crystal, system, theory, remark, result
pristine (-111) facet of m-ZrO2, "C atom (bonded to H, O and 2 C) of intact adsorbed AlMe2(OiPr), adsorbed at an areal density of 0.75/nm²", r2SCAN ΔSCF on r2SCAN+rVV10 geometries, not checked against measurements, "chemical shift of the C 1s binding energy against C with H, O and 2 C neighbours in a free dimethylaluminium isopropoxide (DMAI) molecule -0.33 eV; initial-state part of the C 1s shift (relative to C bonded to H, O and 2 C in gaseous AlMe2(OiPr)) 0.89 eV; final-state (screening) contribution to the C 1s core-level binding-energy shift relative to C bonded to H, O and 2 C in gaseous AlMe2(OiPr) -1.22 eV"
bare InP(110), "C atom (bonded to 3 H and N; one of 6 alike) of intact adsorbed HfCp(NMe2)3, coverage 0.68 per nm²", HSE06 ΔSCF on r2SCAN+rVV10 geometries, not checked against measurements, ΔBE(C 1s) vs. C bonded to 3 H and 1 N in HfCp(NMe2)3(g) 0.35 eV
4H-SiC, "complex formed by a P substitutional on C and a Si vacancy (PC–VSi), 4H polytype, charge -3, on the Si site with 4 C at 1.88 to 1.89 Å and the C site with 4 Si at 1.89 Å, atom: C with 3 Si at 1.78 Å, 2.1 Å from the defect", r2SCAN ΔSCF, such values missed their lab check, "C 1s XPS chemical shift vs. the equivalent site in the defect-free crystal -2.96 eV; C 1s XPS chemical shift vs. the mean of all carbon sites in the defect-free crystal -2.99 eV; C 1s BE shift due to initial-state effects, relative to the same lattice site in the pristine bulk -2.73 eV; final-state contribution to the C 1s core-level shift relative to the same site in the perfect crystal -0.23 eV"
SiO2 on 4H-SiC(0001) and (000-1), C atom (bonded to 4 Si at 1.85 to 2.14 Å; 3.0 Å from the defect's centre; 3.9 Å into the 4H-SiC from the interface at the Si face (0001) of 4H-SiC) at a C vacancy (charge -2; 6.4 Å into the 4H-SiC from the interface at the Si face (0001) of 4H-SiC) in a stack, HSE06 ΔSCF, atoms' shifts narrowly missed their lab check; one small model of the interface, C 1s binding energy shift with respect to the same atom without the defect -1.39 eV
hydroxyl-terminated wurtzite ZnO(0001) with bridging OH at a surface density of 5.6 nm⁻², "C atom (bonded to H and 2 C) of intact adsorbed hexafluoroacetylacetone (enol), adsorbed at an areal density of 0.92/nm²", PBEsol ΔSCF on r2SCAN+rVV10 geometries, not checked against measurements; the slab has an unscreened polarization field; a bond of the surface opens, C 1s binding energy minus that of C attached to H and 2 C in gas-phase hexafluoroacetylacetone -4.38 eV
"dried amorphous SiO2 substrate with exposed, strained silicon sites and 1.4 × 10¹⁴ free OH groups per cm²", "C atom (in C7H5CoO2; bonded to H, 2 C and Co; one of 5 alike) of reacted CoCp(CO)2 (inserted into a surface Si-O bond), adsorbed at an areal density of 0.69/nm²", r2SCAN ΔSCF on r2SCAN+rVV10 geometries, "not checked against measurements; one small patch, and a learned potential made the glass; the surface is metastable, as it has a lower form; other products may be lower", "core-level C 1s binding-energy shift (relative to C bonded to H, 2 C and Co in gaseous CoCp(CO)2) 0.15 eV"
"hydroxylated anatase TiO2(001), with 4.7 terminal OH per nm²", "C atom (in C8H26N4Zr; bonded to 3 H and N; one of 8 alike) of reacted Zr(NMe2)4 (turned into C8H26N4Zr (with H2 from the slab, on O)), coverage 0.78 per nm²", HSE06 ΔSCF on r2SCAN+rVV10 geometries, not checked against measurements; the real surface's full reconstruction is left out; other products may be lower, "C 1s core-level shift (CLS) vs. gas-phase Zr(NMe2)4 C bonded to 3 H and N, mean of 8 alike atoms 0.33 eV"
bare β-Si3N4 (0001) surface, "C atom (in C11H22HfN3; bonded to H, 2 C and Hf; one of 4 alike) of reacted HfCp(NMe2)3 (split into C11H22HfN3 (on N and Si) and H (on N)), adsorbed at an areal density of 0.67/nm²", r2SCAN ΔSCF on r2SCAN+rVV10 geometries, "not checked against measurements; the surface is metastable, as it has a lower form; other products may be lower", "BE(C 1s) − BE(C 1s of C bonded to H, 2 C and Hf in gaseous HfCp(NMe2)3) 0.33 eV; initial-state part of the C 1s shift (relative to C bonded to H, 2 C and Hf in gaseous HfCp(NMe2)3) 1.42 eV; ΔE_FS, final-state contribution to the C 1s BE shift relative to C bonded to H, 2 C and Hf in gaseous CpHf(NMe2)3 -1.09 eV"